DFT results

HSE06 predicts that substitutional Au on the In site in InAl$_{3}$P$_{4}$ (space group P$\bar{4}$3m) (ordered phase of the alloy) has a nearest-neighbor Au-P distance (charge state -2) of 2.44 Å and an off-center displacement of Au (charge state -2) of 0.01 Å.